When H2HfO6P2 (space group P-3m1, no. 164) is calculated with r2SCAN, the calculated lowest direct bandgap is 5.54 eV.
We ran r2SCAN on Cs2Pb2S3 (space group I2_13, no. 199) and found that its calculated lowest direct bandgap is 1.76 eV.
We ran r²SCAN+rVV10 on layered LiO2Rh and found that its calculated lowest direct bandgap is 1.87 eV.
When BeTiN2 (space group P-3m1) is calculated with HSE06, the calculated lowest direct bandgap is 3.89 eV.
When YFeO3 (space group P63/mmc) is calculated with r²SCAN+U, the calculated lowest direct bandgap is 2.05 eV. Experimentally, YFeO3 (Pnma) has a band gap of 2.6 eV (n-type).
We ran BEEF-vdW on Li4Ca3O5 (space group R-3m) and found that its calculated lowest direct bandgap is 4.54 eV.
We ran HSE06 on corderoite (Hg3S2Cl2) (space group I213) and found that its calculated lowest direct bandgap is 3.14 eV. When it is measured, the optical gap is 3.2 eV.
When half-Heusler HfRhSb is calculated with HSE06, the calculated lowest direct bandgap is 2.22 eV.